DFT results

r2SCAN meta-GGA run on Sc₄Mo₁₂N₂₁ (P6̄2m), (0001)-oriented surface finished: vacuum work function = 7.12 eV
r2SCAN meta-GGA run on FeTi2N3 (P21/m), (001) surface finished: vacuum work function = 3.67 eV
r2SCAN meta-GGA run on Ni₄B₃ (P2₁/c), (102̄)-oriented surface, spin polarization neglected finished: vacuum work function = 5.01 eV
r2SCAN meta-GGA run on Ac₂NTe (P4/nmm), (001)-oriented surface finished: vacuum work function = 1.42 eV
r2SCAN meta-GGA run on CrCoB (Pnma), (102)-oriented surface finished: vacuum work function = 4.24 eV
r2SCAN meta-GGA run on ZrNiSb (Pnma), (101) surface, no spin finished: vacuum work function = 4.28 eV
r²SCAN+rVV10 run on LiNiIn2 (Fm-3m), (331) surface, no spin finished: vacuum work function = 3.76 eV
r2SCAN meta-GGA run on Li₂Pd₃Be₂ (I4/mmm), (001)-oriented surface finished: vacuum work function = 2.47 eV
r2SCAN meta-GGA run on MgPt₂Sn₃ (P4₂/mcm), (101)-oriented surface finished: vacuum work function = 4.47 eV
r2SCAN meta-GGA run on Ta₂Ru₃Hg₂ (I4/mmm), (001)-oriented surface finished: vacuum work function = 3.74 eV
DFT (PBEsol) run on SrNi₂Ge₂ (I4/mmm), (103)-oriented surface, spin polarization neglected finished: vacuum work function = 3.64 eV
DFT (PBEsol) run on V₅Pd₂₅Te₈ (I4/m), (110)-oriented surface finished: vacuum work function = 4.47 eV
r2SCAN meta-GGA run on MnTi₃Te₆ (R3̄), (112̄6)-oriented surface finished: vacuum work function = 4.75 eV
DFT-LDA run on SrCa₂Be₂ZnSi₃ (Cmcm), (312)-oriented surface finished: vacuum work function = 3.73 eV
r2SCAN meta-GGA run on ThRu2B2 (Fddd), (011) surface finished: vacuum work function = 2.96 eV
r2SCAN meta-GGA run on Pd₂Te₃Se (P3̄m1), (0001)-oriented surface finished: vacuum work function = 4.80 eV
r2SCAN meta-GGA run on Ti₉C₄O₂ (P3̄c1), (101̄2)-oriented surface finished: vacuum work function = 3.21 eV
r2SCAN meta-GGA run on Ho₂Ni₂Cu (Immm), (112)-oriented surface, spin polarization neglected finished: vacuum work function = 3.39 eV
r2SCAN meta-GGA run on Ba₂Th₃CSb₃ (P6₃/mcm), (101̄2)-oriented surface finished: vacuum work function = 2.52 eV
r2SCAN meta-GGA run on UNiSi₂ (Cmcm), (111)-oriented surface finished: vacuum work function = 3.55 eV
optB88-vdW run on Ta₄S (P4/nmm), (001)-oriented surface finished: vacuum work function = 4.26 eV
r2SCAN meta-GGA run on Ta4PtZn2 (I4/mmm), (107) surface finished: vacuum work function = 4.52 eV
r2SCAN meta-GGA run on Mn₂FeN₃ (P3̄m1), (101̄0)-oriented surface finished: vacuum work function = 4.27 eV
r2SCAN meta-GGA run on Y₆Pt₇Cu (R3̄), (43̄1̄1)-oriented surface finished: vacuum work function = 3.43 eV
r²SCAN+rVV10 run on Mg₃In₄ (Cmmm), (151)-oriented surface finished: vacuum work function = 3.88 eV
r²SCAN+rVV10 run on Rh₂SnAs (P2₁/c), (111)-oriented surface finished: vacuum work function = 4.71 eV
r2SCAN meta-GGA run on Ru₃Ir (P6₃/mmc), (0001)-oriented surface finished: vacuum work function = 5.18 eV
r2SCAN meta-GGA run on LaRu2SnN (Cmcm), (131) surface finished: vacuum work function = 3.73 eV
r2SCAN meta-GGA run on Ti₆Ru₆OsAl (R3̄m), (011̄8)-oriented surface finished: vacuum work function = 4.02 eV
r2SCAN meta-GGA run on CaZrIr₄Al₃ (P4/mmm), (001)-oriented surface finished: vacuum work function = 2.69 eV
r2SCAN meta-GGA run on Pt5Cu (I4/mmm), (116) surface finished: vacuum work function = 5.53 eV
r2SCAN meta-GGA run on NiZnAs (P4̄2m), (101)-oriented surface, spin polarization neglected finished: vacuum work function = 4.52 eV